Simulation summary

r2SCAN with HSE06 band edges run on InAl3As4 (space group P-43m), As on Al's site finished: unpaired-spin count for q = +2 = 0.00, unpaired-spin count for q = +1 = 1, unpaired-spin count for q = 0 = 0.00, unpaired-spin count for q = -1 = 1, unpaired-spin count for q = -2 = 0.00
r2SCAN+rVV10 with HSE06 band edges run on TaCuRb2Se4 (space group Fddd), Ba_Rb (remark: further charges may be stable) finished: unpaired-spin count for q = +1 = 0.00, unpaired-spin count for q = 0 = 1
r2SCAN with HSE06 band edges run on GaLiSi2O6 (space group C2/c), Mg_Li (remark: The perfect crystal gains by a distortion that a defect or a carrier set off in another calculation, so it is probably unstable at 0 K, and these numbers are for the undistorted form) finished: unpaired-spin count for q = +1 = 0.00, unpaired-spin count for q = 0 = 1, unpaired-spin count for q = -1 = 0.00
r2SCAN with HSE06 band edges run on copper selenophosphate (space group I-42m), Sb_Se (remark: further charges may be stable) finished: unpaired-spin count for q = 0 = 1
r2SCAN with HSE06 band edges run on LaBiO4 (space group C2/c), O vacancy, site 8f at 0.16 0.29 0.66 (remark: further charges may be stable) finished: unpaired-spin count for q = +2 = 0.00, unpaired-spin count for q = +1 = 1, unpaired-spin count for q = 0 = 0.00
r2SCAN with HSE06 band edges run on α-quartz silica (space group P3221), As_Si finished: unpaired-spin count for q = +1 = 0.00, unpaired-spin count for q = 0 = 1, unpaired-spin count for q = -1 = 0.00
r2SCAN with HSE06 band edges run on beta-cadmium diphosphide, N_P, 8b position, fractional coordinates 0.02, 0.02, 0.63 finished: unpaired-spin count for q = +1 = 1, unpaired-spin count for q = 0 = 0.00
r2SCAN+rVV10 with HSE06 band edges run on ordered Hg0.25Cd0.75Te (space group I-42m), V_Hg finished: unpaired-spin count for q = -1 = 1, unpaired-spin count for q = -2 = 0.00